Calculated properties

Crystal	Symmetry	Case	Theory	Remark	Result
tetragonal UZr4N5	I4/m	-	DFT (r2SCAN)	-	D_calc 8.93 g cm⁻³; E_compound − E_competing phases 27 meV/atom; cohesive energy E_c 7.08 eV per atom; total DOS at the Fermi energy 0.39 per eV per atom
Sc2Ge2O7	Fd-3m	-	an optimally tuned hybrid with spin-orbit coupling	-	theoretical band gap 6.35 eV
monoclinic KN3O4	P21/c	-	DFT (r2SCAN)	-	B_0 19 GPa
Y2VO5	C2/c	-	r2SCAN+U	-	theoretical band gap 1.17 eV
tetragonal ordered Cd0.5Zn0.5SnAs2	I-4	-	hybrid DFT (HSE06)	-	theoretical lowest direct bandgap 0.51 eV; bandgap calculated with spin–orbit coupling (SOC) 0.39 eV
tetragonal NiCuZn2	P4/mmm	-	DFT (r2SCAN)	-	theoretical band gap 0.00 eV
orthorhombic CaRhBi2	Cmcm	-	r2SCAN+rVV10	-	volume 26.9 Å^3/atom
beta-CdP2	P43212	Sn_P center	the study of a defect (r2SCAN, along one configuration coordinate)	-	defect luminescence FWHM at 300 K 0.22 eV; Huang-Rhys factor of the defect 7.4
Ca2Sn3O8	C2/m	-	G0W0 with the Bethe-Salpeter equation (from r2SCAN)	estimated for the indirect exciton, with the direct one at 4.77 eV	theoretical optical band gap (G0W0-BSE) 4.47 eV
cubic RhSbSe	P213	-	hybrid DFT (HSE06)	-	Heyd–Scuseria–Ernzerhof (HSE06) bulk modulus B 130 GPa; G_HSE06 80 GPa; HSE06 Young's modulus 200 GPa
Sc6Co16Si7	Fm-3m	-	DFT (r2SCAN)	-	formation energy per atom -0.54 eV per atom
cubic ZrPdSn	F-43m	-	DFT (r2SCAN)	-	ε_elec from r2SCAN 18.17